First-principles data

With RPBE on r2SCAN+rVV10 geometries, we obtain for the short-circuited TiN(111)/Pca2_1-Hf0.5Zr0.5O2(001)/TiN(111) heterostructure with each electrode terminated by its Ti plane (8 cation planes thick, ordered alloy, rock-salt TiN strained to fit the film, abrupt single-domain model, polarization counted from cubic fluorite, with 1/2 O added for each outermost cation at its top interface, polarized toward the top interface) (remark: not checked against measurements) an internal electric field along the film normal (positive along the polarization) of -1.8 MV/cm.